compound & symmetry & functional & volume [Å3/atom] \\
\hline
YAu2Si2 & I4/mmm & r²SCAN & 18 \\
MgZn2Al2Ge2 & P-3m1 & PBEsol & 19 \\
Hf4Nb2O13 & Ima2 & r²SCAN & 11 \\
LaBiSb & I4/mmm & r²SCAN+rVV10 & 32 \\